Computed values

With ωB97M-V//ωB97X-D3(BJ), we obtain for the gas-phase dissociative ionization e⁻ + CoH(chd) → CoH + chd⁺ + 2 e⁻ (chd: 1,3-cyclohexadiene) (remark: not checked against measurements) a thermochemical threshold energy at 0 K of 9.43 eV.
With r2SCAN-D4//ωB97X-D3(BJ), we obtain for dissociative electron capture by gaseous BCl$_{3}$(NH$_{3}$) to give BCl$_{2}$(NH$_{3}$) + Cl⁻ (remark: not checked against measurements) a thermochemical threshold energy at 0 K of 1.23 eV.
With PBE0-D3(BJ)//ωB97X-D3(BJ), we obtain for dissociative electron capture by gaseous TaCl$_{3}$Br$_{2}$ to give TaCl$_{3}$Br + Br⁻ (remark: not checked against measurements) a thermochemical threshold energy at 0 K of -0.31 eV.
Calculations on the gas-phase dissociative electron attachment e⁻ + InMe2(CH2tBu) → InMe(CH2tBu)⁻ + CH3 with r2SCAN-D4//ωB97X-D3(BJ) (remark: not checked against measurements) yield a thermochemical threshold energy at 0 K of 1.15 eV.
With r2SCAN-D4//ωB97X-D3(BJ), we obtain for the gas-phase dissociative ionization e⁻ + SnF(dmamp) → Sn(dmamp) + F⁺ + 2 e⁻ (dmamp: 1-dimethylamino-2-methyl-2-propoxo) (remark: not checked against measurements) a thermochemical threshold energy at 0 K of 23.02 eV.
Calculations on the dissociative attachment process e + PFCl$_{2}$ → F + PCl$_{2}$⁻ in the gas phase with ωB97M-V//ωB97X-D3(BJ) (remark: not checked against measurements) yield a thermochemical threshold energy at 0 K of 3.43 eV.
With PBE0-D3(BJ)//ωB97X-D3(BJ), we obtain for the gas-phase ion-pair formation e⁻ + InH(NEt2) → In(NEt2)⁺ + H⁻ + e⁻ (remark: not checked against measurements) a thermochemical threshold energy at 0 K of 7.05 eV.
Calculations on the gas-phase ion-pair formation e⁻ + 4-MeC6H4NH2 → C7H7⁺ (SMILES Cc1cc[c]cc1) + NH2⁻ + e⁻ (parent molecule: 4-methylaniline) with B2GP-PLYP-D3(BJ)//ωB97X-D3(BJ) (remark: not checked against measurements) yield a thermochemical threshold energy at 0 K of 11.81 eV.
Calculations on InI$_{3}$⁺ + InI$_{3}$⁻ pair formation from an isolated [InI$_{3}$]2 molecule under electron impact with ωB97M-V//ωB97X-D3(BJ) (remark: not checked against measurements) yield a thermochemical threshold energy at 0 K of 7.83 eV.
With r2SCAN-D4//ωB97X-D3(BJ), we obtain for the gas-phase ion-pair formation e⁻ + AlMe(nBu) → AlMe⁺ + nBu⁻ + e⁻ (remark: not checked against measurements) a thermochemical threshold energy at 0 K of 9.53 eV.
Calculations on the gas-phase dissociative ionization e⁻ + BCl2(OPh) → BCl(OPh)⁺ + Cl + 2 e⁻ with B2GP-PLYP-D3(BJ)//ωB97X-D3(BJ) (remark: not checked against measurements) yield a thermochemical threshold energy at 0 K of 11.55 eV.
Calculations on the gas-phase dissociative electron attachment e⁻ + BBr3(NCMe) → BBr3⁻ + MeCN (NCMe: acetonitrile) with PBE0-D3(BJ)//ωB97X-D3(BJ) (remark: not checked against measurements) yield a thermochemical threshold energy at 0 K of -0.41 eV.
With ωB97M-V//ωB97X-D3(BJ), we obtain for dissociative electron capture by gaseous SnF$_{2}$(NH$_{2}$)$_{2}$ to give SnF(NH$_{2}$)$_{2}$ + F⁻ (remark: not checked against measurements) a thermochemical threshold energy at 0 K of 1.55 eV.
With B2GP-PLYP-D3(BJ)//ωB97X-D3(BJ), we obtain for the gas-phase dissociative ionization e⁻ + SeMe(SH) → Se(SH)⁺ + CH3 + 2 e⁻ (remark: not checked against measurements; a ground state's spin is unsure) a thermochemical threshold energy at 0 K of 11.34 eV.
With r2SCAN-D4//ωB97X-D3(BJ), we obtain for the gas-phase ion-pair formation e⁻ + TaClBr → TaCl⁺ + Br⁻ + e⁻ (remark: not checked against measurements; a ground state's spin is unsure) a thermochemical threshold energy at 0 K of 8.63 eV.
With PBE0-D3(BJ)//ωB97X-D3(BJ), we obtain for the gas-phase dissociative electron attachment e⁻ + MnF2 → MnF⁻ + F (remark: not checked against measurements) a thermochemical threshold energy at 0 K of 4.39 eV.
Calculations on the Pt⁻ + H channel of DEA to gaseous PtH with r2SCAN-D4//ωB97X-D3(BJ) (remark: not checked against measurements) yield a thermochemical threshold energy at 0 K of 1.45 eV.
With ωB97M-V//ωB97X-D3(BJ), we obtain for the gas-phase dissociative ionization e⁻ + AlH2(NMe2) → AlH(NMe2)⁺ + H + 2 e⁻ (remark: not checked against measurements) a thermochemical threshold energy at 0 K of 10.26 eV.
Calculations on the gas-phase ion-pair formation e⁻ + W(NtBu)(NMe2)2 → W(NtBu)(NMe2)⁺ + NMe2⁻ + e⁻ with r2SCAN-D4//ωB97X-D3(BJ) (remark: not checked against measurements; a ground state's spin is unsure) yield a thermochemical threshold energy at 0 K of 9.49 eV.
With B2GP-PLYP-D3(BJ)//ωB97X-D3(BJ), we obtain for electron-impact ion-pair formation from gas-phase ZnCl(O$_{2}$CH) yielding ZnCl⁻ and rearranged O$_{2}$CH⁺ (remark: not checked against measurements) a thermochemical threshold energy at 0 K of 9.78 eV.
With ωB97M-V//ωB97X-D3(BJ), we obtain for gas-phase CO⁺ formation via e⁻ + Mo(CO)5(PH3) → Mo(CO)4(PH3) + CO⁺ + 2e⁻ (remark: not checked against measurements) a thermochemical threshold energy at 0 K of 15.81 eV.
Calculations on the gas-phase dissociative ionization e⁻ + Mo(NtBu)Cl2 → MoCl2 + NtBu⁺ (rearranged) + 2 e⁻ with PBE0-D3(BJ)//ωB97X-D3(BJ) (remark: not checked against measurements) yield a thermochemical threshold energy at 0 K of 10.71 eV.
With PBE0-D3(BJ)//ωB97X-D3(BJ), we obtain for the gas-phase dissociative ionization e⁻ + SiH2(OH)2 → SiH(OH)2 + H⁺ + 2 e⁻ (remark: not checked against measurements) a thermochemical threshold energy at 0 K of 17.44 eV.
With B2GP-PLYP-D3(BJ)//ωB97X-D3(BJ), we obtain for the gas-phase ion-pair formation e⁻ + SnCl3(StBu) → SnCl2(StBu)⁺ + Cl⁻ + e⁻ (remark: not checked against measurements) a thermochemical threshold energy at 0 K of 7.57 eV.
Calculations on the reaction SiCl$_{2}$(NH$_{3}$)(g) + e⁻ → SiCl(NH$_{3}$)⁻(g, weakly bound fragment complex) + Cl(g) with PBE0-D3(BJ)//ωB97X-D3(BJ) (remark: not checked against measurements) yield a thermochemical threshold energy at 0 K of 3.79 eV.
With ωB97M-V//ωB97X-D3(BJ), we obtain for the gas-phase dissociative ionization e⁻ + FeCpEt(CO) → FeCpEt⁺ + CO + 2 e⁻ (remark: not checked against measurements; a ground state's spin is unsure; a structure keeps a stray imaginary mode) a thermochemical threshold energy at 0 K of 7.96 eV.
Calculations on gas-phase SH⁺ formation via e⁻ + Ti(SH)$_{3}$ → Ti(SH)$_{2}$ + SH⁺ + 2e⁻ with CCSD(T)//ωB97X-D3(BJ) (remark: not checked against measurements) yield a thermochemical threshold energy at 0 K of 13.85 eV.
With B2GP-PLYP-D3(BJ)//ωB97X-D3(BJ), we obtain for the process SbFCl$_{2}$(g) + e⁻ → SbFCl(g) + Cl⁺(g) + 2e⁻ (remark: not checked against measurements) a thermochemical threshold energy at 0 K of 16.32 eV.
With CCSD(T)//ωB97X-D3(BJ), we obtain for the gas-phase dissociative ionization e⁻ + NClBr2 → NClBr + Br⁺ + 2 e⁻ (remark: not checked against measurements) a thermochemical threshold energy at 0 K of 12.79 eV.
Calculations on dissociative ionization of gas-phase CH$_{2}$FBr by electron impact to give CH$_{2}$Br⁺ + F + 2e⁻ with PBE0-D3(BJ)//ωB97X-D3(BJ) yield a thermochemical threshold energy at 0 K of 13.28 eV.
Calculations on the reaction GaCl$_{2}$(NH$_{3}$)(g) + e⁻ → GaCl(NH$_{3}$)⁻(g, weakly bound fragment complex) + Cl(g) with PBE0-D3(BJ)//ωB97X-D3(BJ) (remark: not checked against measurements) yield a thermochemical threshold energy at 0 K of 2.54 eV.
With PBE0-D3(BJ)//ωB97X-D3(BJ), we obtain for the gas-phase dissociative ionization e⁻ + SnH(OMe)3 → Sn(OMe)3 + H⁺ + 2 e⁻ (remark: not checked against measurements) a thermochemical threshold energy at 0 K of 16.45 eV.